DFT results

r2SCAN gives tetragonal Ba<sub>2</sub>Ta<sub>5</sub>O<sub>9</sub> in P4/mmm, tetragonal a bulk modulus of 207 GPa.
r2SCAN gives tetragonal MgSc<sub>6</sub>Hf(AsO<sub>4</sub>)<sub>8</sub> in I-42m, tetragonal a bulk modulus of 158 GPa.
r2SCAN gives hexagonal Hf<sub>2</sub>Ga in P6<sub>3</sub>/mmc, hexagonal a bulk modulus of 123 GPa.
r2SCAN predicts that triclinic NaTeOF<sub>5</sub> in P1, triclinic has a bulk modulus of 11 GPa.